First-principles data

When a surface Ga atom (bonded to 4 O; 2.5 Å below the surface's top heavy atom) of bare amorphous InGaZnO4 is calculated with r2SCAN+rVV10 (remark: one small patch, and a learned potential made the glass), the smallest bond length d(Ga–O) is 1.77 Å and the d_max(Ga–O) is 1.90 Å.